H interstitial at the SiO2/Si0.5Ge0.5(001) interface (Si0.5Ge0.5 strained to Si), on the a-SiO2 side, 0.6 Å from interface 1, bonds to Si: 1 at charge +1, 1 at charge -1 by HISS (remark: one site in one model; shallow levels aren't counted; includes a wider rearrangement of the stack; its rebonding leaves an atom further out short of a bond) → equilibrium trap charge state with the Fermi level at Ev of Si0.5Ge0.5 1 e, charge state with the lowest formation energy for EF at the CBM of Si0.5Ge0.5 0.00 e